Task: estimate the N12 result for RbLaSe₂ [R3̄m].
Answer: theoretical Eg 2.36 eV